1. Pd3As4P2 [Pca21]: r²SCAN shear modulus 54 GPa, elastic modulus (E) 140 GPa